Computed values

At the r2SCAN+rVV10 level, AlMe3 adsorbed on the bare platinum (111) surface (coverage 0.94 per nm², intact) (remark: at best metastable, as a reacted form is lower in r2SCAN+rVV10) shows a shortest adsorbate–surface C–Pt distance of 2.08 Å, a largest Al-C bond length change upon adsorption of 0.153 Å and a largest C-H bond length change upon adsorption of 0.024 Å.